At the a collision-limit estimate on r2SCAN-D4//PBE0-D3(BJ) level, the gas-phase reaction Ag(OEt) → Ag + OEt (remark: not checked against measurements) shows a log10 of the upper-bound first-order rate constant (s⁻¹) in the high-pressure limit at 200 °C of -2.4, a log10 of the upper-bound first-order rate constant (s⁻¹) in the high-pressure limit at 300 °C of 0.9 and a log10 of the upper-bound first-order rate constant (s⁻¹) in the high-pressure limit at 400 °C of 3.2.